First-principles data

| compound | space group | system | method | specific surface energy [J/m2] |
|---|---|---|---|---|
| La3Rh2PtSn3 intermetallic | P-62m | (10-10)-oriented surface, 12.9 Å thick film | SevenNet-0 (machine-learned potential) | 0.80 |